With DFT-r2SCAN, we obtain for the N<sub>O</sub>-La<sub>Hf</sub> associate in ordered Hf<sub>0.5</sub>Zr<sub>0.5</sub>O<sub>2</sub> [#7] (C1-symmetry defect of charge +2 at a 4-fold coordinated oxygen site, polar orthorhombic structure with alternating (001) layers of hafnium and zirconium) an average distance between the defect N atom and 2 neighboring O atoms of 1.442 Å and a net spin magnetic moment of 0 μ_B. With RPBE at r2SCAN's lattice, we obtain for the V<sub>La</sub>-N<sub>O</sub> associate in rhombohedral LaAlO<sub>3</sub> (defect charge +1, C1 point symmetry) an average distance between the defect N atom and 2 neighboring O atoms of 1.397 Å.